Computed values

At the ωB97M-V//PBE0-D3(BJ) level, the gas-phase reaction WHF3 → WF2 + HF (remark: not checked against measurements; spin-orbit coupling is treated only roughly; a ground state's spin is unsure) shows a ΔH$_{rxn}$ at 298 K of 233.0 kJ mol⁻¹, a reaction free energy at 298 K and 1 bar of 201 kJ mol⁻¹, a reaction free energy at 500 K and 1 bar of 181 kJ mol⁻¹ and a reaction free energy at 700 K and 1 bar of 162 kJ mol⁻¹. At the r²SCAN-D4//PBE0-D3(BJ) level, the gas-phase reaction CH3CHCHCCH → CH2CCHCCH + H2 (remark: not checked against measurements) shows a Δ$_{r}$H(298 K) of 181.3 kJ mol⁻¹.